Calculated properties

Q: What does HSE give for WOBr3 (tungsten(V) oxytribromide) [No. 12] (uniaxially strained by -1% along [100])?
A: The computed energy gap is 0.00 eV.